Within r²SCAN, $\mathrm{Ga_{Ni}}$ (site 3 of 3) in monoclinic Rb$_{4}$Pd$_{3}$Ni$_{3}$S$_{8}$ [C2, monoclinic] (substituted fraction x = 1/6) is found to have a total magnetic moment per cell of 1 Bohr magnetons and a maximum spin magnetic moment on a single atom of 0.782 Bohr magnetons.
$\mathrm{Ga_{In}}$ in rhombohedral ordered Sc$_{0.5}$In$_{0.5}$ZrN$_{2}$ [R3m, rhombohedral] (substituted fraction x = 1/4) was studied in r²SCAN, where its density of electronic states g(E) within roughly 0.4 eV on either side of the Fermi level equals 0.196 states/eV per atom.
The (0 0 1) face of monoclinic PtPdSe$_{4}$ [P2$_{1}$/c, monoclinic] (11.8 Å thick film) was studied in PBEsol, where its average distance from each atom to its closest neighbor equals 2.386 Å, its separation of the film's two opposite outermost atomic planes equals 10.68 Å and its minimum interatomic distance equals 2.365 Å.
monoclinic TaPt$_{3}$S$_{2}$Se$_{6}$ [Pm, monoclinic] was studied in GFN1-xTB (tight binding), where its density of electronic states g(E) within roughly 0.4 eV on either side of the Fermi level equals 0.327 states/eV per atom.
Within LDA, neutral $\mathrm{P_{Al}}$ (next to 2 As, 1 P and 1 Sb) in orthorhombic ordered AlP$_{0.25}$As$_{0.5}$Sb$_{0.25}$ [Pmm2, orthorhombic] (32-atom host supercell, chemical potentials taken from the elemental phases) (remark: doubtful: it includes the strain energy of another functional's geometry) is found to have a formation energy E$_{f}$ of 2.53 eV.
The (110) surface of CsKTe3 [Cmc21] (6.9 Å film) was studied in PBE, where its E$_{surf}$ equals 0.13 J/m2.
A (100) film of Pt2Pd3 (about 8 Å thick ({211} on the underlying cubic axes)) was studied in WC, where its E$_{vac}$ − E$_{F}$ equals 5.27 eV.
The (10-10) face of hexagonal manganese antimonide (7.1 Å thick film) was studied in PBE, where its density of electronic states g(E) within roughly 0.2 eV on either side of the Fermi level equals 0.597 states/eV per atom, its spin polarization P close to the Fermi level equals 8.97 % and its maximum spin magnetic moment on a single atom equals 3.422 Bohr magnetons.
Within revPBE, the (1 1 1) face of cubic magnesium stannide (15.7 Å thick film) is found to have an ionization potential of 3.24 eV.
monoclinic PbCd$_{4}$S$_{5}$ [C2/m, monoclinic] was studied in PBE0@PBE, where its calculated energy band gap equals 1.90 eV.
The (0001) surface of hexagonal diamond Sn [P63/mmc] (11.4 Å film, hydrogen-capped) was studied in r²SCAN, where its E$_{vac}$ − E$_{CBM}$ equals 4.46 eV.
$\mathrm{Ag_{Ca}}$ in orthorhombic CaZnF$_{4}$ [Cmmm, orthorhombic] (substituted fraction x = 1/4) was studied in LDA (remark: doubtful: it includes the strain energy of another functional's geometry), where its substitutional energy equals 9.22 eV.